DFT results

r2SCAN meta-GGA gives the (11-20) facet of NASICON-type silver titanium phosphate (terminated by 4 O, with P and 2 P beneath) a position of filled surface states above the valence band edge of 0.64 eV and a mean of the two principal surface stresses (tension positive) of 0.5 N/m.
r2SCAN meta-GGA predicts that the (0001) facet of Ba3(BO3)As (#194) (terminated by a half-occupied layer of As, with Ba beneath) has a position of filled surface states above the valence band edge of 0.97 eV, a depth of empty surface states below the conduction band minimum of 0.63 eV and a mean of the two principal surface stresses (tension positive) of -0.2 N/m.
r2SCAN meta-GGA gives the (10-11) surface of PdZrF6 (R-3) (ending in half a plane of Pd over F) a position of filled surface states above the valence band edge of 0.32 eV, a depth of empty surface states below the conduction band minimum of 0.21 eV and a mean of the two principal surface stresses (tension positive) of 0.0 N/m.
r²SCAN+U predicts that the (01-12) facet of BaNi2(PO4)2 (#148) (O-terminated, with Ni beneath) has a position of filled surface states above the valence band edge of 0.26 eV, a depth of empty surface states below the conduction band minimum of 1.05 eV and a mean of the two principal surface stresses (tension positive) of 1.0 N/m.
r2SCAN meta-GGA predicts that the (001) facet of alpha-sodium amide (Na-terminated, with 2 H beneath) has a position of filled surface states above the valence band edge of 0.55 eV and a mean of the two principal surface stresses (tension positive) of -0.1 N/m.
r2SCAN meta-GGA predicts that the (001) facet of lanthanum zinc pentaborate (LaZnB5O10) (#14) (terminated by BO (out of BO2), with O (out of BO2) and B beneath) has a position of filled surface states above the valence band edge of 0.42 eV, a depth of empty surface states below the conduction band minimum of 0.28 eV and a mean of the two principal surface stresses (tension positive) of 1.1 N/m.
r²SCAN+U gives the (11-20) surface of LaCoSeO6 (P312) (ending in O over O and O) a position of filled surface states above the valence band edge of 0.41 eV, a depth of empty surface states below the conduction band minimum of 0.45 eV and a mean of the two principal surface stresses (tension positive) of 0.0 N/m.
r2SCAN meta-GGA predicts that the (10-1) facet of BiTa3O9 (#11) (Bi-terminated, with 2 O beneath) has a position of filled surface states above the valence band edge of 0.18 eV and a mean of the two principal surface stresses (tension positive) of 1.2 N/m.
r2SCAN meta-GGA gives the (01-12) facet of PbPtF6 (#166) (F-terminated, with 2 F beneath) a position of filled surface states above the valence band edge of 0.48 eV, a depth of empty surface states below the conduction band minimum of 0.11 eV and a mean of the two principal surface stresses (tension positive) of 0.7 N/m.
r2SCAN meta-GGA gives the (10-10) facet of Sr4Zn3F14 (#189) (Zn-terminated, with 2 F beneath) a position of filled surface states above the valence band edge of 0.47 eV and a mean of the two principal surface stresses (tension positive) of -0.2 N/m.
r2SCAN meta-GGA predicts that the (01-12) facet of PdGeF6 (#148) (F-terminated, with 2 F beneath) has a position of filled surface states above the valence band edge of 0.17 eV, a depth of empty surface states below the conduction band minimum of 0.63 eV and a mean of the two principal surface stresses (tension positive) of 0.4 N/m.
r²SCAN+rVV10 predicts that the (010) facet of CsTmSiS4 (#19) (terminated by a half-occupied layer of S, with S beneath) (remark: 4f levels left out) has a position of filled surface states above the valence band edge of 0.56 eV and a mean of the two principal surface stresses (tension positive) of 0.0 N/m.
r2SCAN meta-GGA predicts that the (100) facet of SrMgB2O5 (#14) (O-terminated, with O and SrB beneath) has a position of filled surface states above the valence band edge of 0.35 eV, a depth of empty surface states below the conduction band minimum of 0.20 eV and a mean of the two principal surface stresses (tension positive) of -0.7 N/m.
r2SCAN meta-GGA gives the (10-10) facet of Ba2InRuO6 (#164) (terminated by BaO (out of Ba2InRuO), with 2 O, BaInRu (out of Ba2InRuO) and O beneath) a position of filled surface states above the valence band edge of 0.28 eV, a depth of empty surface states below the conduction band minimum of 0.14 eV and a mean of the two principal surface stresses (tension positive) of 0.9 N/m.
r2SCAN meta-GGA predicts that the (110) surface of CaMgGe2O6 (C2/c) (ending in O over Ca) has a position of filled surface states above the valence band edge of 0.21 eV and a mean of the two principal surface stresses (tension positive) of 1.5 N/m.
r2SCAN meta-GGA gives the (100) facet of monoclinic scandium oxyfluoride (F-terminated, with Sc beneath) a position of filled surface states above the valence band edge of 0.25 eV, a depth of empty surface states below the conduction band minimum of 0.16 eV and a mean of the two principal surface stresses (tension positive) of 0.7 N/m.
r2SCAN meta-GGA gives the (01-12) surface of LaSc(PO4)2 (P-3m1) (ending in 2 O over O) a position of filled surface states above the valence band edge of 0.84 eV and a mean of the two principal surface stresses (tension positive) of 0.7 N/m.
r2SCAN meta-GGA gives the (10-11) facet of strontium orthoborate (Sr3(BO3)2) (#167) (O-terminated, with SrBO beneath) a position of filled surface states above the valence band edge of 0.10 eV, a depth of empty surface states below the conduction band minimum of 1.84 eV and a mean of the two principal surface stresses (tension positive) of -0.4 N/m.
r2SCAN meta-GGA predicts that the (101) facet of barium digermanide (BaGe2) (#62) (Ge-terminated, with BaGe3 beneath) has a position of filled surface states above the valence band edge of 0.15 eV and a mean of the two principal surface stresses (tension positive) of 0.1 N/m.
r2SCAN meta-GGA predicts that the (001) surface of K3HSe2O8 (C2/c) (ending in half a plane of K over K and 2 O) has a position of filled surface states above the valence band edge of 0.60 eV and a mean of the two principal surface stresses (tension positive) of 0.0 N/m.
r²SCAN+U predicts that the (100) facet of K2Co(HPO3)2·2H2O (#12) (H-terminated, with K beneath) has a position of filled surface states above the valence band edge of 0.16 eV and a mean of the two principal surface stresses (tension positive) of 0.2 N/m.
r2SCAN meta-GGA gives the (100) facet of Ca2BeSi2O7 (#113) (CaO-terminated, with SiO beneath) a position of filled surface states above the valence band edge of 0.15 eV, a depth of empty surface states below the conduction band minimum of 1.75 eV and a mean of the two principal surface stresses (tension positive) of -0.6 N/m.
r2SCAN meta-GGA predicts that the (101) surface of K2VO2F3 (Pnma) (ending in 2 O over K) has a position of filled surface states above the valence band edge of 0.55 eV, a depth of empty surface states below the conduction band minimum of 0.27 eV and a mean of the two principal surface stresses (tension positive) of -0.1 N/m.
r²SCAN+U+rVV10 predicts that the (10-10) facet of cobalt(II) bromide (CoBr2) (#164) (Br-terminated, with Co beneath) has a position of filled surface states above the valence band edge of 0.31 eV and a mean of the two principal surface stresses (tension positive) of 0.6 N/m.
r2SCAN meta-GGA gives the (10-12) facet of BaTiV2O8 (#164) (O-terminated, with O beneath) a position of filled surface states above the valence band edge of 0.39 eV and a mean of the two principal surface stresses (tension positive) of 1.0 N/m.
r²SCAN+U predicts that the (010) facet of Sr2SnVO6 (#14) (O-terminated, with O and Sr2SnVO2 beneath) has a position of filled surface states above the valence band edge of 0.25 eV and a mean of the two principal surface stresses (tension positive) of -0.1 N/m.
r2SCAN meta-GGA predicts that the (023) surface of karrooite (MgTi2O5) (Cmcm) (ending in O over O and O) has a position of filled surface states above the valence band edge of 0.43 eV, a depth of empty surface states below the conduction band minimum of 0.32 eV and a mean of the two principal surface stresses (tension positive) of 1.9 N/m.
r2SCAN meta-GGA gives the (10-10) facet of hexagonal strontium aluminate (#173) (terminated by 2 O, with O beneath) a position of filled surface states above the valence band edge of 1.09 eV, a depth of empty surface states below the conduction band minimum of 0.46 eV and a mean of the two principal surface stresses (tension positive) of -1.1 N/m.
r²SCAN+U predicts that the (001) surface of K2NaFeO3 (Cmme) (ending in half a plane of Na over K) has a position of filled surface states above the valence band edge of 0.15 eV, a depth of empty surface states below the conduction band minimum of 1.61 eV and a mean of the two principal surface stresses (tension positive) of 0.2 N/m.
r²SCAN+rVV10 predicts that the (010) facet of C3H6MnN4O4 (#29) (N-terminated, with N and N beneath) has a position of filled surface states above the valence band edge of 0.19 eV and a mean of the two principal surface stresses (tension positive) of 0.3 N/m.
r2SCAN meta-GGA predicts that the (100) surface of Ca2O(SO4) (C2/m) (ending in O over 2 O, S, O, Ca and Ca) has a position of filled surface states above the valence band edge of 0.13 eV and a mean of the two principal surface stresses (tension positive) of -1.3 N/m.
r2SCAN meta-GGA gives the (101) facet of tetragonal double perovskite strontium zinc tungstate (terminated by a half-occupied layer of Zn, with O beneath) a position of filled surface states above the valence band edge of 0.13 eV and a mean of the two principal surface stresses (tension positive) of -1.2 N/m.